First-principles data

MGGAC gives I2PdSe(010) in P-1, no. 2 (12.7 Å thin film) an electron affinity of 5.9 eV.
HSE06 predicts that Cd3Te4Zn(010) in Pmc21, no. 26 (15.6 Å thin film) has an electron affinity of 3.7 eV.
rVV10 gives a sheet of TiSnSe4 in P2/c (1 layer) an electron affinity of 5.6 eV.
LDA gives Al3AsSb2(10-10) in P63mc, no. 186 (11.0 Å thin film) an electron affinity of 4.3 eV.
r2SCAN+rVV10 predicts that BiFS(11-20) in P63mc, no. 186 (6.0 Å thin film) has an electron affinity of 3.3 eV.
SOGGA gives CoH6LiNa2(110) in Fm-3m, no. 225 (9.9 Å thin film) an electron affinity of 2.7 eV.
HSE06 gives a two-dimensional crystal of Mn2S6Ti in C2/m, no. 12 (2L) (remark: doubtful: this k-mesh is coarse for a metal) an electron affinity of 5.3 eV.
HISS predicts that the (100) surface of alpha-V2O5 in Pmmn (8.8 Å film) has an electron affinity of 5.2 eV. As measured, V2O5 (Pmmn) has an electron affinity of 6.46 eV.
GAM gives the (110) surface of LaTaO4 in Cmc21 (7.6 Å film) an electron affinity of 2.5 eV.
PBEsol gives Hg2SeTe3Zn2(11-20) in P3m1, no. 156 (6.6 Å thin film) an electron affinity of 4.0 eV.
r2SCAN predicts that ClO3PbV(001) in Pnma, no. 62 (3.6 Å thin film) has an electron affinity of 4.8 eV.
r2SCAN+rVV10 predicts that a two-dimensional crystal of GeSbSe in C2/m, no. 12 (2L) has an electron affinity of 4.3 eV.
PBEsol predicts that AgLaOSe(100) in P4/nmm, no. 129 (10.2 Å thin film) has an electron affinity of 2.9 eV.
PBEsol predicts that CdCu2S2SiTe2(110) in Fmm2, no. 42 (14.4 Å thin film) has an electron affinity of 4.3 eV.
PBEsol+D3(BJ) predicts that H4N2Sr(001) in I41/amd, no. 141 (8.2 Å thin film) has an electron affinity of 1.7 eV.
PBEsol gives AlIn3N3P(010) in Cm, no. 8 (7.1 Å thin film) an electron affinity of 4.0 eV.